Computed values

| Formula | Space group | System | Theory | Remark | Result | observed |
|---|---|---|---|---|---|---|
| ZnNi$_2$O$_4$ spinel | - | - | WC | doubtful: it includes the strain energy of another functional's geometry | heat of formation -1.10 eV/atom | - |
| tetragonal thallium aluminum indium selenide (Tl$_2$AlInSe$_4$) | I$\bar{4}$2m, #121 | (100) surface plane, 12.0-Å-thick slab | HSE06@PBE | - | VBM depth below vacuum 6.25 eV | - |
| monoclinic Ni$_3$CuAuAg$_3$Sn$_4$ | P2/m, #10 | - | PW91 | doubtful: it includes the strain energy of another functional's geometry | heat of formation 0.00 eV/atom | - |
| cubic CsTlAgTiF$_6$ | F$\bar{4}$3m, #216 | - | DFT (LDA) | - | maximum site-projected spin moment 0.555 μB | - |
| tetragonal ordered Hf$_{0.75}$Zr$_{0.25}$O$_2$ | I$\bar{4}$2m, #121 | neutral Hf vacancy (VHf) (site 1 of 2), 24 atoms per supercell | DFT-PBE | - | mean outward relaxation of the nearest neighbours around the defect 0.552 Å; greatest distance moved by any host atom 1.298 Å | - |
| tetragonal copper tin oxide (CuSnO$_2$) | P4mm, #99 | 2D sheet, 3-layer slab | DFT (LDA) | doubtful | mean density of states in a window of roughly ±0.2 eV centred on E$_F$ 0.490 states/eV per atom | - |
| trigonal In$_3$GaSe$_2$S$_2$ | P3m1, #156 | - | PET-OMat-S+D3(BJ) (machine-learned potential) | - | mean atomic volume 26.6 Å³ per atom | - |
| ordered Sc$_{0.5}$In$_{0.5}$N | - | (010)-oriented film, thickness ≈ 8 Å, indexed as {110} in the underlying cubic cell, Ga substituted for the outermost Sc | DFT-PBE | - | work function φ 4.86 eV | - |
| monoclinic ordered In$_{0.75}$Ga$_{0.25}$Se | Cm, #8 | (10$\bar{1}$0) biaxial strain, ε$_∥$ = +1% | PBE+D3(BJ) | - | cell length a 6.842 Å; lattice parameter b 4.005 Å; lattice parameter c 16.64 Å | - |
| In2H2ClF3 | Fmmm | - | DFT-PBE | - | heat of formation -1.28 eV/atom | - |
| tetragonal tungsten disilicide | - | As-on-Si substitution (AsSi), As doping level: 25% | DFT-PBE | - | cell length a 3.263 Å; lattice parameter c 8.052 Å; average distance from the impurity site to the 10 nearest atoms 2.680 Å; change in average atomic volume 4.461 % | - |
| vulcanite copper monotelluride | - | 2D sheet, 4-layer slab | r²SCAN+D3(BJ) | - | nearest-neighbor distance averaged over all atoms 2.583 Å; vertical distance between the top and bottom atoms 24.91 Å; mean interlayer distance 7.029 Å | - |
| trigonal platinum ditelluride (PtTe$_2$) | P$\bar{3}$m1, #164 | - | MACE-MPA-0 (machine-learned potential) | - | heat of formation -0.44 eV/atom | formation enthalpy = -14 kcal/mol (298 K) |
| rhombohedral Ti$_4$C$_3$N | R$\bar{3}$m, #166 | - | DFT-PBEsol | - | mean atomic volume 9.7 Å³ per atom | - |
| cubic aluminum nitride (AlN) | Fm$\bar{3}$m, #225 | (001) surface plane, 22.2-Å-thick slab | MACE-MPA-0+D3(BJ) (machine-learned potential) | - | E$_{surf}$ 1.95 J m⁻² | - |
| orthorhombic Cs$_3$HF$_2$ | Immm, #71 | - | DFT-PBEsol | - | Voigt–Reuss–Hill shear modulus 9.81 GPa; Young's modulus E in the Hill approximation 25.15 GPa; ν$_{VRH}$ 0.281; longitudinal wave velocity of the polycrystalline aggregate 2.706 km s⁻¹; v$_t$ (polycrystal) 1.492 km s⁻¹ | - |
| tetragonal HfZrSi$_2$O$_8$ | I$\bar{4}$m2, #119 | Ga-on-Si substitution (GaSi) (site 1 of 2), on 1 of 6 sublattice sites | DFT-PBEsol | doubtful: the moment doesn't fit the electron count, so bands are partly filled on this k-mesh | net spin magnetic moment per cell 0.768 μB; maximum site-projected spin moment 0.077 μB | - |
| hexagonal Lu-Hf-Zr compound LuHf$_2$Zr | P$\bar{6}$m2, #187 | - | LAK | - | mean density of states in a window of roughly ±0.4 eV centred on E$_F$ 0.786 states/eV per atom | - |
| tetragonal tantalum disilicide (TaSi$_2$) | I4/mmm, #139 | (001) surface plane, 4.1-Å-thick slab | DFT-PBEsol | - | nearest-neighbor distance averaged over all atoms 2.513 Å; separation of the film's two opposite outermost atomic planes 2.463 Å; minimum atomic pair distance r$_{min}$ 2.463 Å | - |
| GeSiO4 | C2 | neutral F interstitial, 36-atom cell, from the pure elements | DFT-PBE | doubtful: it includes the strain energy of another functional's geometry | energy of formation 0.01 eV | - |
| monoclinic SnGeSb$_2$Te$_5$ | Cm, #8 | (010) surface plane, 6.2-Å-thick slab | DFT-r2SCAN | - | E$_{surf}$ 0.10 J m⁻² | - |
| GaAl4Sb5 | Imm2 | (010) surface, 10.9 Å film | DFT-r2SCAN | - | VBM depth below vacuum 4.98 eV | - |
| orthorhombic lanthanum rhodate | - | (100) surface plane, 11.4-Å-thick slab | DFT (LDA) | - | nearest-neighbor distance averaged over all atoms 2.065 Å; separation of the film's two opposite outermost atomic planes 10.51 Å; minimum atomic pair distance r$_{min}$ 1.951 Å | - |
| tetragonal ordered MgS$_{0.5}$Se$_{0.5}$ | I$\bar{4}$m2, #119 | N-on-S substitution (NS), on 1 of 8 sublattice sites | DFT-PBE | doubtful | substitution energy E$_{sub}$ 3.78 eV | - |
| NbSi3C4 | P3m1 | - | DFT-PBEsol | - | mean density of states in a window of roughly ±0.4 eV centred on E$_F$ 0.315 states/eV per atom | - |
| tetragonal W-Ni compound W$_2$Ni | I4/mmm, #139 | (100) surface plane, 8.0-Å-thick slab | DFT-PBEsol | - | work function φ 4.26 eV | - |
| tungsten diselenide (WSe$_2$) | - | Br-on-Se substitution (BrSe) in a sheet, on 1 of 24 sublattice sites | GFN1-xTB (tight binding) | - | theoretical largest energy gap near the Fermi level 1.579 eV; theoretical energy gap between occupied and unoccupied states 0.000 eV | - |
| fcc ruthenium | - | (111) surface plane, 6.5-Å-thick slab | DFT-PBEsol | - | work function φ 5.17 eV | Ru (hexagonal close packed, P63/mmc): work function = 4.71 eV |
| monoclinic ZrMoSe$_2$Te$_2$ | Pm, #6 | - | r²SCAN+rVV10 | - | heat of formation -0.73 eV/atom | - |
| willemite-II silicon nitride | I$\bar{4}$3d, #220 | - | DFT-HSE06 | - | theoretical largest energy gap near the Fermi level 5.525 eV; theoretical energy gap between occupied and unoccupied states 5.525 eV | Si3N4 (amorphous): band gap = 4.8 eV (photoelectron spectroscopy) |
| orthorhombic Cu-Al compound Cu$_3$Al$_5$ | Pmm2, #25 | - | SCAN | - | mean density of states in a window of roughly ±0.4 eV centred on E$_F$ 0.313 states/eV per atom | - |
| HfTi3N2 | Pmn21 | C substituting for N (next to 2 Hf and 4 Ti), 12.5% C | DFT-r2SCAN | - | cell length a 3.099 Å; lattice parameter b 10.08 Å; lattice parameter c 5.059 Å; average distance from the impurity site to the 6 nearest atoms 2.155 Å; change in average atomic volume 0.767 % | - |